First-principles data

Ba3La2Bi3 (space group P63/mcm) by r2SCAN+rVV10 => density 6.96 g cm⁻³, E_hull (compound itself excluded from the hull) 82 meV per atom, cohesive energy of the solid 3.87 eV per atom, total density of states (TDOS) at E_F 0.18 per eV per atom
Na6CrO4(O2)2 (space group P21/m) by r2SCAN meta-GGA => density 2.54 g cm⁻³, E_hull (compound itself excluded from the hull) 47 meV per atom, cohesive energy of the solid 3.73 eV per atom
Cs3W2N5 (space group P-3m1) by r2SCAN meta-GGA => density 4.96 g cm⁻³, E_hull (compound itself excluded from the hull) 81 meV per atom, cohesive energy of the solid 4.77 eV per atom
ThPt3 (space group P63/mmc) by r2SCAN meta-GGA => density 18.01 g cm⁻³, cohesive energy of the solid 6.89 eV per atom, total density of states (TDOS) at E_F 0.292 per eV per atom